First-principles data

Within r2SCAN, Zr₆PtSn (#200) is found to have a density of 8.47 g/cm³, an energy above competing phases of 22 meV/atom, a cohesive energy of 5.88 eV/atom and a states at Fermi level of 1.08 per eV per atom.